Simulation summary

- PrEuRuH6 (111) (space group F-43m): r2SCAN meta-GGA surface energy σ 0.7 J/m²